Calculated properties

compound, space group, system, theory, calculated bandgap energy [eV]
CuPt-ordered Ga0.5Al0.5As, R3m, -, PBE0@PBE, 2.30
tetragonal Ge4C, I-4m2, -, r2SCAN, 0.00
rhombohedral LiPO3, R3m, -, HSE06@PBE, 5.06
tetragonal ordered Si0.5Ge0.25Sn0.25, P-4m2, "(110) biaxial strain, ε = -0.5%", mBJ, 0.76